Computed values

* Au1 In2 Ni1 (R3m): DFT-LDA density of states within about 0.2 eV of the Fermi level 0.501 states/eV per atom, mean Fermi velocity 6.115 10⁵ m/s